First-principles data

formula, space group, functional, result, experiment
orthorhombic Rb2TeSe, Pmmn, r²SCAN+rVV10, volumetric mass density 3.56 g/cc; energy relative to competing phases 65 meV/atom; cohesive energy per atom 2.73 eV/atom, -
hexagonal Zr5Sb3N, P63/mcm, DFT (r2SCAN), volumetric mass density 7.82 g/cc; cohesive energy per atom 5.59 eV/atom; DOS(EF) 0.63 per eV per atom, -
orthorhombic FeVW6Se16, Amm2, DFT (r2SCAN), volumetric mass density 7.89 g/cc; energy relative to competing phases 42 meV/atom; cohesive energy per atom 4.63 eV/atom; DOS(EF) 0.05 per eV per atom, -
monoclinic Ta17C9N10, C2/m, DFT (r2SCAN), volumetric mass density 13.70 g/cc; energy relative to competing phases 68 meV/atom; cohesive energy per atom 7.94 eV/atom; DOS(EF) 0.28 per eV per atom, -
monoclinic NaNbTe2, P21/m, r²SCAN+rVV10, volumetric mass density 6.13 g/cc; energy relative to competing phases 27 meV/atom; cohesive energy per atom 3.97 eV/atom; DOS(EF) 0.27 per eV per atom, -
KMo2SbSe, P-6m2, r²SCAN+rVV10, volumetric mass density 4.93 g/cc; energy relative to competing phases 85 meV/atom; cohesive energy per atom 4.15 eV/atom, -
CdBeS2, Pca21, r²SCAN+rVV10, volumetric mass density 4.08 g/cc; energy relative to competing phases 28 meV/atom; cohesive energy per atom 3.83 eV/atom, -
As2O5, P212121, r²SCAN+rVV10, volumetric mass density 4.52 g/cc; energy relative to competing phases -155 meV/atom; cohesive energy per atom 4.17 eV/atom, cohesive energy 4.0329 eV per atom (0 K); As2O5 (phase not stated): density 4.32 g/cm³ (amorphous powder)
trigonal Cs2Ge3Te4, P-3, r²SCAN+rVV10, volumetric mass density 4.67 g/cc; energy relative to competing phases 121 meV/atom; cohesive energy per atom 3.08 eV/atom, -
triclinic SiTeS, P-1, r²SCAN+D4, volumetric mass density 3.50 g/cc; energy relative to competing phases 28 meV/atom, -
Zn2Ni11O13, Immm, r²SCAN+U, volumetric mass density 6.81 g/cc; energy relative to competing phases 18 meV/atom, -
orthorhombic stannous selenide, Pnma, rev-vdW-DF2, volumetric mass density 6.02 g/cc, density 6.179 g/cm³ (273 K)